We ran LDA on ScHf5Pd16Si7 (space group I4mm, No. 107) and found that its shear modulus is 79 GPa and its Young's modulus is 210 GPa.
We ran r²SCAN on NiPdPt2 (space group P4/mmm, No. 123) and found that its shear modulus is 91 GPa and its Young's modulus is 241 GPa.